1. hydroxylated monoclinic HfO2(-111), with 2.3 terminal OH, 2.3 bridging OH and 2.3 H2O per nm², surface Hf atom (bonded to 6 O, and to O of the adsorbate; 1.9 Å below the adsorbate-free surface's top heavy atom) beside the adsorbed product of the step O-H* + Ti(OiPr)4 → O-Ti(OiPr)3* + iPrOH, coverage 0.76 per nm²: r2SCAN ΔSCF on r2SCAN+rVV10 geometries (remark: its lab check passed, but had no case like this; the product may have lower forms; less sure for a transition metal in a compound) Hf 4f7/2 core-level shift with respect to the substrate line 0.07 eV, initial-state component of the Hf 4f7/2 binding energy shift with respect to the substrate line 0.01 eV, Hf 4f7/2 final-state shift vs. the substrate line 0.06 eV
2. clean In0.5Ga0.5As(110) slab, Hf atom (bonded to 4 Cl, and to As of the surface) of intact adsorbed HfCl4, coverage 0.69 per nm²: HSE06 ΔSCF on r2SCAN+rVV10 geometries (remark: not checked against measurements; the alloy is an ordered stand-in; less sure, as electrons probably drifted into a level that the hole pulls down; less sure for a transition metal in a compound) Hf 4f7/2 XPS peak shift in binding energy, referenced to Hf with 4 bonded Cl neighbours in HfCl4 vapour -2.35 eV
3. H–Ge(111) (one Ge–H bond per top-layer atom), Hf atom (in C6H18HfN3; bonded to 3 N, and to Ge of the surface) of the adsorbed product of the step Ge-H* + Hf(NMe2)4 → Ge-Hf(NMe2)3* + HNMe2, coverage 0.80 per nm²: HSE06 ΔSCF on r2SCAN+rVV10 geometries (remark: not checked against measurements; the product may have lower forms; less sure, as electrons probably drifted into a level that the hole pulls down; less sure for a transition metal in a compound) ΔBE(Hf 4f7/2) vs. Hf bound to 4 N in Hf(NMe2)4(g) -0.05 eV
4. bare Pt(111) surface, Hf atom (bonded to 3 N and 5 C) of intact adsorbed HfCp(NMe2)3, coverage 0.94 per nm²: r2SCAN ΔSCF on r2SCAN+rVV10 geometries (remark: not checked against measurements; less sure for a transition metal in a compound) core-level Hf 4f7/2 binding-energy shift (relative to Hf bonded to 3 N and 5 C in gaseous HfCp(NMe2)3, after adding the adsorbate-free surface's work function) 1.53 eV, initial-state part of the Hf 4f7/2 shift (relative to Hf bonded to 3 N and 5 C in gaseous HfCp(NMe2)3, after adding the adsorbate-free surface's work function) 3.74 eV, final-state (screening) part of the Hf 4f7/2 shift (relative to Hf bonded to 3 N and 5 C in gaseous HfCp(NMe2)3, after adding the adsorbate-free surface's work function) -2.21 eV
5. unpassivated diamond (100) 2×1 with symmetric dimers, Hf atom (in C8H23HfN4; bonded to 4 N, and to C of the surface) of reacted Hf(NMe2)4 (split into C8H23HfN4 (on C) and H (on C)), coverage 0.99 per nm²: HSE06 ΔSCF on r2SCAN+rVV10 geometries (remark: not checked against measurements; other products may be lower; less sure for a transition metal in a compound) ΔBE(Hf 4f7/2) vs. Hf bound to 4 N in Hf(NMe2)4(g) 0.39 eV
6. bare Mo(110) surface, Hf atom (bonded to O, H and 11 C, and to Mo of the surface) of intact adsorbed Hf(MeCp)2Me(OMe), coverage 0.65 per nm²: r2SCAN ΔSCF on r2SCAN+rVV10 geometries (remark: not checked against measurements; partly dissociated, with a bond stretched by over 18%; at best metastable, as a reacted form is lower; less sure for a transition metal in a compound) core-level Hf 4f7/2 binding-energy shift (relative to Hf bonded to O and 11 C in gaseous Hf(MeCp)2Me(OMe), after adding the adsorbate-free surface's work function) 0.16 eV, initial-state part of the Hf 4f7/2 shift (relative to Hf bonded to O and 11 C in gaseous Hf(MeCp)2Me(OMe), after adding the adsorbate-free surface's work function) 2.53 eV, final-state (screening) part of the Hf 4f7/2 shift (relative to Hf bonded to O and 11 C in gaseous Hf(MeCp)2Me(OMe), after adding the adsorbate-free surface's work function) -2.37 eV
7. bare Ta(110), Hf atom (bonded to 3 N, H and C, and to Ta of the surface) of intact adsorbed HfCp(NMe2)3, coverage 0.81 per nm²: r2SCAN ΔSCF on r2SCAN+rVV10 geometries (remark: not checked against measurements; partly dissociated, with a bond stretched by over 18%; less sure for a transition metal in a compound) core-level Hf 4f7/2 binding-energy shift (relative to Hf bonded to 3 N and 5 C in gaseous HfCp(NMe2)3, after adding the adsorbate-free surface's work function) -0.40 eV, initial-state part of the Hf 4f7/2 shift (relative to Hf bonded to 3 N and 5 C in gaseous HfCp(NMe2)3, after adding the adsorbate-free surface's work function) 2.14 eV, final-state (screening) part of the Hf 4f7/2 shift (relative to Hf bonded to 3 N and 5 C in gaseous HfCp(NMe2)3, after adding the adsorbate-free surface's work function) -2.54 eV
8. SiO2 (amorphous, 4.1 surface OH per nm²), Hf atom (bonded to 4 O, and to O of the surface) of intact adsorbed Hf(OiPr)4, coverage 0.34 per nm²: r2SCAN ΔSCF on r2SCAN+rVV10 geometries (remark: not checked against measurements; one small patch, and a learned potential made the glass; the surface is metastable, as it has a lower form; at best metastable, as a reacted form is lower; less sure for a transition metal in a compound) core-level Hf 4f7/2 binding-energy shift (relative to Hf bonded to 4 O in gaseous Hf(OiPr)4) 0.18 eV, initial-state part of the Hf 4f7/2 shift (relative to Hf bonded to 4 O in gaseous Hf(OiPr)4) 0.72 eV, final-state (screening) part of the Hf 4f7/2 shift (relative to Hf bonded to 4 O in gaseous Hf(OiPr)4) -0.54 eV